Calculated properties

compound	space group	functional	average volume per atom [Å3/atom]
Cs2KLuCl6	Fm-3m	r2SCAN+rVV10	33